r2SCAN+D3(BJ) run on Y2SeH4 (R-3m) finished: hole conductivity effective mass (directional harmonic mean) = 0.146 m₀
HLE17 run on CdHg2S2Se (C2) finished: hole conductivity effective mass (directional harmonic mean) = 1.061 m₀
DFT (PBEsol) run on AlGeP (P3m1) finished: hole conductivity effective mass (directional harmonic mean) = 0.160 m₀, modulus of rigidity (Hill average) = 46.99 GPa, aggregate Young's modulus Y (VRH) = 117.8 GPa, elastic stiffness constant C11 = 151.6 GPa, elastic stiffness constant C12 = 48.75 GPa
rVV10 run on CaI₆In₂Mg (Pm) finished: hole conductivity effective mass (directional harmonic mean) = 0.541 m₀, modulus of rigidity (Hill average) = 6.04 GPa, aggregate Young's modulus Y (VRH) = 16.24 GPa, Poisson's ratio (Voigt–Reuss–Hill average) = 0.345